| Formula | System | Theory | Zr–O distance to the hydroxido ligand [Å] | r_min(Zr–O_water) [Å] | d_max(Zr–OH2) [Å] |
|---|---|---|---|---|---|
| aqueous-phase [Zr(OH)(H2O)6]3+ | heptacoordinate PBP geometry, S = 0 | B3LYP-D4/C-PCM with no outer waters | 1.885 | 2.243 | 2.271 |